Calculated properties

When the magnesium gallium germanide Mg3Ga4Ge2 in P-62m, #189 is calculated with r²SCAN, the mean atomic volume is 18.6 Å³/atom.
We ran r²SCAN on Tm2Ni3B6 in Cmmm and found that its reflectivity at 450 nm is 49 %, its reflectivity at 550 nm is 52 %, its reflectivity at 633 nm is 59 % and its reflectivity at 650 nm is 59 %.
We ran r²SCAN+rVV10 on the sodium barium bromide Na4BaBr6 in Cmcm, #63 and found that its electron density-of-states effective mass is 1.9 m_0, its effective conduction band density of states (300 K) is 6.6e+19 cm⁻³, its energy offset of the second conduction band from the first is 0.00 eV, its effective mass (holes) is 3.0 m_0, its density-of-states mass md* for holes is 2.8 m_0 and its effective density of states at the valence band edge at room temperature is 1.2e+20 cm⁻³.
We ran r²SCAN+rVV10 on Cs2LiAmAt6 in Fm-3m, #225 and found that its absolute local spin moment on Am including SOC is 6.06 μB.